Q: What does r2SCAN+U give for BaFeC2O6 (space group P-1, no. 2)?
A: The cell volume per atom is 12.6 Å³ per atom.

Task: estimate the r2SCAN meta-GGA result for Cs2BO3 (space group P63/mmc, no. 194).
Answer: cell volume per atom 22.7 Å³ per atom

Task: estimate the r2SCAN meta-GGA result for Ru4Bi3YO14 (space group R-3m, no. 166).
Answer: cell volume per atom 12.4 Å³ per atom

Q: What does r2SCAN meta-GGA give for ScHg2RbF8 (space group P-1, no. 2)?
A: The cell volume per atom is 16.8 Å³ per atom.